formula & system & theory & remark & result \\
\hline
hydroxylated α-cristobalite SiO$_2$(101) (single silanols, 4.9 OH/nm²) & C atom (in C6H16MoN3; bonded to 3 H and N; one of 2 alike) of the adsorbed product of the step O-Mo(NtBu)2(NMe2)* → O-Mo(NtBu)(NMe2)(NH)* + Me2C=CH2 (earlier: Mo(NtBu)2(NMe2)2 binds at O-H and loses NMe2 as HNMe2), adsorbed at a surface density of 0.61 × 10¹⁴ per cm² & HSE06 ΔSCF on r2SCAN+rVV10 geometries & its lab check passed, but had no case like this; the product may have lower forms & C 1s XPS binding energy referred to the vacuum level of the surface before adsorption and calibrated to a single measured peak 291.38 eV \\
gaseous isopropylamine (iPrNH2) & C atom (bonded to H, N and 2 C), isolated molecular species & RPBE ΔSCF on r2SCAN+rVV10 geometries & - & E$_B$(C 1s) (E$_{vac}$ = 0, calibrated to one experimental line) 291.42 eV; C 1s binding energy shift relative to C bonded to 4 H in gas-phase CH$_4$ 0.58 eV \\
OH- and H-passivated Si(100)-2×1 (one of each per dimer, OH lining one side of the row and H the other) & C atom (in C5H8O2; bonded to 3 H and C; one of 2 alike) of reacted acetylacetone (enol) (inserted into a surface Si-Si bond), adsorbed at a surface density of 0.85 × 10¹⁴ per cm² & r2SCAN ΔSCF on r2SCAN+rVV10 geometries & other products may be lower & C 1s XPS binding energy referred to the vacuum level of the surface before adsorption and calibrated to a single measured peak 289.02 eV \\
gaseous N,N'-dimethyl-2,4-pentanediimine (enamine) (Hnacnac) & C atom (bonded to 3 H and N; C-N 1.45 Å), isolated molecular species & RPBE ΔSCF on r2SCAN+rVV10 geometries & - & E$_B$(C 1s) (E$_{vac}$ = 0, calibrated to one experimental line) 290.58 eV; C 1s binding energy shift relative to C bonded to 4 H in gas-phase CH$_4$ -0.26 eV \\
amorphous Al2O3 with 7.2 F per nm² & C atom (in CH3; bonded to 3 H, and to Al of the surface) of reacted AlMe3 (split into C2H6Al (on F) and CH3 (on Al)), coverage 0.90 per nm² & HSE06 ΔSCF on r2SCAN+rVV10 geometries & its lab check passed, but had no case like this; one small patch, and a learned potential made the glass; the surface is metastable, as it has a lower form; other products may be lower & C 1s XPS binding energy referred to the vacuum level of the surface before adsorption and calibrated to a single measured peak 289.87 eV \\
bare (111)-oriented iridium surface & C atom (bonded to 3 H and Al, and to Ir of the surface) of intact adsorbed AlMe2(OiPr), adsorbed at a surface density of 0.98 × 10¹⁴ per cm² & RPBE ΔSCF on r2SCAN+rVV10 geometries & its lab check passed, but had no case like this; partly dissociated, with a bond stretched by over 18% & C 1s BE (vs. E$_F$, one-point calibration to experiment) 283.69 eV \\
bare (110)-oriented tungsten surface & C atom (in C8H24N4Ta; bonded to 3 H and N; C-N 1.46 Å) of reacted Ta(NMe2)5 (split into C8H24N4Ta (on W) and C2H6N (on W)), adsorbed at a surface density of 0.88 × 10¹⁴ per cm² & RPBE ΔSCF on r2SCAN+rVV10 geometries & its lab check passed, but had no case like this; other products may be lower & C 1s BE (vs. E$_F$, one-point calibration to experiment) 285.50 eV \\
hydroxylated monoclinic HfO2(-111), with 2.3 terminal OH and 2.3 bridging OH per nm² & C atom (in C6H18HfN3O3; bonded to 2 H, N and O) of the adsorbed product of the step O-Hf(NMe2)3* + O3 → O-Hf(NMe2)2(NMeCH2-OOOH)* (earlier: Hf(NMe2)4 binds at O-H and loses NMe2 as HNMe2), coverage 0.76 per nm² & PBEsol ΔSCF on r2SCAN+rVV10 geometries & its lab check passed, but had no case like this; the product may have lower forms & C 1s XPS binding energy referred to the vacuum level of the surface before adsorption and calibrated to a single measured peak 291.63 eV \\
bare (111)-oriented platinum surface & C atom (in C9H9O3Ru; bonded to O and Ru) of the adsorbed product of the step Ru(dmbd)(CO)3 → C9H9O3Ru* + H* (Ru(dmbd)(CO)3 dissociates at a C-H bond of one of the diene's methyls; dmbd = 2,3-dimethylbutadiene), adsorbed at a surface density of 0.94 × 10¹⁴ per cm² & PBEsol ΔSCF on r2SCAN+rVV10 geometries & its lab check passed, but had no case like this; the program warned about the relaxation's electronic state; the product may have lower forms & C 1s BE (vs. E$_F$, one-point calibration to experiment) 286.38 eV \\
β-Si3N4(0001) with 6.0 F and 6.0 NH per nm² & C atom (in C4H12HfO4; bonded to 3 H and O; C-O 1.45 Å) of reacted Hf(OMe)4 (turned into C4H12FHfO4 (with F from the slab, on Si)), adsorbed at a surface density of 0.67 × 10¹⁴ per cm² & HSE06 ΔSCF on r2SCAN+rVV10 geometries & its lab check passed, but had no case like this; other products may be lower & C 1s XPS binding energy referred to the vacuum level of the surface before adsorption and calibrated to a single measured peak 292.00 eV \\
bare NiAl(110) & C atom (bonded to O and W, and to Ni of the surface; one of 2 alike) of intact adsorbed W(CO)6, coverage 1.08 per nm² & RPBE ΔSCF on r2SCAN+rVV10 geometries & its lab check passed, but had no case like this; at best metastable, as a reacted form is lower & C 1s BE (vs. E$_F$, one-point calibration to experiment) 285.35 eV \\
clean ($\bar{1}$11) face of ZrO$_2$ in the monoclinic phase & C atom (in C3H9Si; bonded to 3 H and Si; one of 3 alike) of reacted SiMe3Cl (split into C3H9Si (on O) and Cl (on Zr)), adsorbed at a surface density of 0.75 × 10¹⁴ per cm² & r2SCAN ΔSCF on r2SCAN+rVV10 geometries & its lab check passed, but had no case like this; other products may be lower & C 1s XPS binding energy referred to the vacuum level of the surface before adsorption and calibrated to a single measured peak 289.38 eV \\
Ru(0001) with one hcp-bound O atom per four top-layer Ru atoms (2×2 periodicity) & C atom (bonded to O and S, and to 3 Ru of the surface) of intact adsorbed COS, adsorbed at a surface density of 0.99 × 10¹⁴ per cm² & RPBE ΔSCF on r2SCAN+rVV10 geometries & its lab check passed, but had no case like this; partly dissociated, with a bond stretched by over 18%; at best metastable, as a reacted form is lower & C 1s BE (vs. E$_F$, one-point calibration to experiment) 285.51 eV \\
bare (110)-oriented molybdenum surface & C atom (bonded to 3 C) of intact adsorbed Pt(MeCp)Me3, adsorbed at a surface density of 0.89 × 10¹⁴ per cm² & PBEsol ΔSCF on r2SCAN+rVV10 geometries & its lab check passed, but had no case like this; partly dissociated, with a bond stretched by over 18% & C 1s BE (vs. E$_F$, one-point calibration to experiment) 283.99 eV \\
bare Rh(111) & C atom (bonded to H, C and 2 Co) of intact adsorbed dicobalt hexacarbonyl tert-butylacetylene, coverage 1.01 per nm² & r2SCAN ΔSCF on r2SCAN+rVV10 geometries & its lab check passed, but had no case like this; at best metastable, as a reacted form is lower & C 1s BE (vs. E$_F$, one-point calibration to experiment) 283.53 eV \\
bare CoSi2(111), ending in a Si-Co-Si trilayer & C atom (in C4F5; bonded to F and 2 C) of reacted hexafluorobutadiene (split into C4F5 (on Co and Si) and F (on Si)), coverage 0.91 per nm² & r2SCAN ΔSCF on r2SCAN+rVV10 geometries & its lab check passed, but had no case like this; other products may be lower & C 1s BE (vs. E$_F$, one-point calibration to experiment) 285.11 eV \\
clean (010)-oriented NiSi surface (Pnma convention, b shorter than a and c) & C atom (bonded to H and 2 C, and to Si of the surface) of intact adsorbed pyridine, adsorbed at a surface density of 0.89 × 10¹⁴ per cm² & PBEsol ΔSCF on r2SCAN+rVV10 geometries & its lab check passed, but had no case like this; the thin slab distorts; the surface is metastable, as it has a lower form & C 1s BE (vs. E$_F$, one-point calibration to experiment) 284.83 eV \\
RuAl(110) (clean surface) & C atom (in C5CrO5; bonded to O and Cr, and to 2 Ru of the surface) of reacted Cr(CO)6 (split into C5CrO5 (on Al and Ru) and CO (on Al and Ru)), adsorbed at a surface density of 1.00 × 10¹⁴ per cm² & r2SCAN ΔSCF on r2SCAN+rVV10 geometries & its lab check passed, but had no case like this; other products may be lower & C 1s BE (vs. E$_F$, one-point calibration to experiment) 285.20 eV \\
AlN(0001) with 75% NH$_2$ and 25% NH$_3$ on the top-layer Al sites & C atom (in C4HF5; bonded to 2 F and C) of reacted hexafluorobutadiene (split into C4HF5 (with H from the slab, on N) and F (with no bond to the surface)), adsorbed at a surface density of 1.00 × 10¹⁴ per cm² & HSE06 ΔSCF on r2SCAN+rVV10 geometries & its lab check passed, but had no case like this; the slab has an unscreened polarization field; the slab's own field lowers the top's lines by roughly 0.55 eV against the substrate's; other products may be lower & C 1s XPS binding energy referred to the vacuum level of the surface before adsorption and calibrated to a single measured peak 293.43 eV \\
amorphous InGaZnO4 with 6.9 OH per nm² & C atom (in CH4AlO; bonded to 3 H and Al) of the adsorbed product of the step O-AlMe2* + H2O → O-AlMe(OH)* + CH4 (earlier: AlMe3 monomer binds at O-H and loses Me as CH4), coverage 0.86 per nm² & HSE06 ΔSCF on r2SCAN+rVV10 geometries & its lab check passed, but had no case like this; one small patch, and a learned potential made the glass; the surface is metastable, as it has a lower form; the product may have lower forms & C 1s XPS binding energy referred to the vacuum level of the surface before adsorption and calibrated to a single measured peak 287.86 eV \\
gaseous fluorodimethylaluminium (AlMe2F) & C atom (bonded to 3 H and Al; one of 2 alike), isolated molecule & RPBE ΔSCF on r2SCAN+rVV10 geometries & its lab check passed, but lacked some of these elements & E$_B$(C 1s) (E$_{vac}$ = 0, calibrated to one experimental line) 289.92 eV; C 1s binding energy shift relative to C bonded to 4 H in gas-phase CH$_4$ -0.92 eV \\
gaseous 1,3-dimethylimidazol-2-ylidene (IMe) & C atom (bonded to 3 H and N; one of 2 alike), isolated molecular species & HSE06 ΔSCF on r2SCAN+rVV10 geometries & - & E$_B$(C 1s) (E$_{vac}$ = 0, calibrated to one experimental line) 291.77 eV; C 1s binding energy shift relative to C bonded to 4 H in gas-phase CH$_4$ 0.93 eV \\